| crystal | symmetry | case | measured | method | remark | result |
|---|---|---|---|---|---|---|
| AgIn2S3I | No. 8 | - | - | PBEsol | doubtful | average high-frequency dielectric constant 6.974; long-wavelength refractive index n_∞ averaged over polarisation directions 2.641 |
| orthorhombic perovskite KNbO3 | - | +3.38% shear strain between [001] and [100] | unstrained KNbO3 (Amm2): electronic permittivity = 4.5 (single crystal, at 1060 nm, square of refractive index at 1.06 um), refractive index = 2.33 (at 633 nm) | LDA | - | average high-frequency dielectric constant 5.313; long-wavelength refractive index n_∞ averaged over polarisation directions 2.305 |
| Cu2BeSiS3Se | No. 8 | - | - | PBEsol | doubtful | average high-frequency dielectric constant 7.919; long-wavelength refractive index n_∞ averaged over polarisation directions 2.814 |
| La3YS6 | No. 156 | -1.5% biaxial strain in the (11-20) plane | - | r2SCAN+D3(BJ) | - | average high-frequency dielectric constant 6.328; long-wavelength refractive index n_∞ averaged over polarisation directions 2.516 |
| Ir4Bi4Se3S | R3 | - | - | PBEsol | doubtful | average high-frequency dielectric constant 24.44; long-wavelength refractive index n_∞ averaged over polarisation directions 4.944 |
| Mg2Sn2Se3Te | Cm | -2% biaxial strain in the (100) plane | - | PBEsol | doubtful | average high-frequency dielectric constant 19.19; long-wavelength refractive index n_∞ averaged over polarisation directions 4.381 |
| Zn6SeTe5 | No. 146 | - | - | r2SCAN+D3(BJ) | - | average high-frequency dielectric constant 7.485; long-wavelength refractive index n_∞ averaged over polarisation directions 2.736 |
| SrCaSn2Te3S | No. 6 | - | - | r2SCAN | doubtful: the cells may differ in a second way, such as a distortion that only some of them made, so their differences needn't come from the stated change | average high-frequency dielectric constant 8.978 |